First-principles data

Q: What does r2SCAN on r2SCAN+rVV10 geometries give for a surface Zr atom (bonded to 6 O, and to O of the adsorbate; 1.6 Å below the adsorbate-free surface's top heavy atom) beside intact adsorbed butanal on hydroxylated monoclinic ZrO2 (-111) facet with 4.5 μ-OH groups per nm² (surface coverage 0.75 nm⁻²) (remark: a bond of the surface opens)?
A: The Bader charge on Zr in the ground state is 2.66 e and the Q_Bader of Zr (final state, incl. core-hole charge) is 2.70 e.